Calculated properties

the 180° domain wall parallel to (21-30) in CuI (wurtzite, P6_3mc) (an IDB* with a kink every 2½ cells, whose step moves those kinks, at -3% biaxial strain across the polar axis) was studied in r²SCAN+rVV10 (remark: not checked against measurements), where its polarization change across the domain wall equals 58.5 μC/cm². Within DFT (r2SCAN), a 180° wall with an (110) wall plane in the polar o-phase (Pca2_1) of HfO2 (a twin that exchanges a and b, by the operation (b,-a,-c)) (remark: not checked against measurements) is found to have a change of P across the DW, with O remaining inside its cation tetrahedron of 104.2 μC/cm². a 180° wall with an (010) wall plane in the polar o-phase (Pca2_1) of Zr0.75Hf0.25O2 (with the tetragonal pattern kept and the polar layers shifted by half a cell, cations ordered with one Hf in each 12-atom cell) was studied in r²SCAN+rVV10 (remark: not checked against measurements), where its change of P across the DW, with O remaining inside its cation tetrahedron equals 107.8 μC/cm² and its expansion across the domain wall equals 8 pm. a 180° wall with an (010) wall plane in the polar o-phase (Pca2_1) of Hf0.5Zr0.5O2 (with the tetragonal pattern reversed and the polar layers shifted by half a cell, cations ordered in planes that alternate along c, at -2% biaxial strain across the polar axis) was studied in DFT (r2SCAN) (remark: not checked against measurements), where its change of P across the DW, with O remaining inside its cation tetrahedron equals 117.6 μC/cm². Within r²SCAN+rVV10, the 180° domain wall on (10-10) in R3c LiTaO3 (the X wall) (remark: not checked against measurements) is found to have a polarization change across the domain wall of 121.4 μC/cm², an expansion across the domain wall of 1 pm and a largest Bloch-like polar displacement in the wall of 0.000 Å. Within DFT-PBEsol, a 180° wall with an (010) wall plane in the polar o-phase (Pca2_1) of ZrO2 (with the tetragonal pattern reversed and the polar layers shifted by half a cell, strained across the polar axis by 0% along a and -1.5% along b) (remark: not checked against measurements) is found to have a change of P across the DW, with O remaining inside its cation tetrahedron of 114.6 μC/cm². Within DFT-PBEsol, the 180° domain wall parallel to (11-20) in CuBr (wurtzite, P6_3mc) (the armchair inversion boundary, at -3% biaxial strain across the polar axis) (remark: not checked against measurements) is found to have a polarization change across the domain wall of 68.8 μC/cm².